Computed values

transition-state theory on r2SCAN+rVV10 predicts that the reaction Si2H5* → SiH2* + SiH3* (decomposition of an adsorbed fragment; the group's SiH3 moves to a surface Si atom that is two bonds from its site, and its Si atom bonds to a surface Ge atom that is two bonds from its site) at the two atoms of one dimer (Si-Si2H5 and Si-H) on otherwise clean Si0.5Ge0.5(001)-2×1, strained to the lattice of Si (−2.0%) (2.36 nm² cell) (remark: this method missed its lab check on barriers; a lower path may exist; one random arrangement of the alloy; the reference surface isn't in its lowest form) has a log10 of the rate constant in s⁻¹ from the start of the path at 400 °C of -0.6, a log10 of the rate constant in s⁻¹ from the start of the path at 600 °C of 2.6, a log10 of the rate constant in s⁻¹ from the start of the path at 800 °C of 4.6 and a log10 of the rate constant in s⁻¹ from the start of the path at 1000 °C of 6.0.
RPBE predicts that an O vacancy near the interface of Al2O3 on As-terminated In0.5Ga0.5As(001) (1.8 Å into the amorphous Al2O3 from interface 1, the upper As-terminated (001) face of In0.5Ga0.5As against Al2O3, total charge 0, reaction: the O vacancy + H2 → 2 H on its cations) (remark: one path at one site in one model; not checked against measurements) has an EIS relative to neutral site + H2(g) of 1.08 eV, a saddle-point energy relative to the neutral site and H2 at infinite separation of 1.25 eV and a final-state energy relative to the isolated neutral site and gas-phase H2 of -0.50 eV.
r2SCAN+rVV10 with HSE06 band edges gives Bi on Mo's site in 3R-MoS2 [R3m] (remark: a charge may not be stable; this method missed its lab check) a lowest stable defect charge state of -2 e.
r2SCAN gives P on Ru's site in amorphous Ru50Ta50 (mean over sites) (remark: not checked against measurements; a learned potential made the glass; only 2 sites gave a value) a substitutional formation energy referenced to bulk P and bulk Ru of -1.10 eV.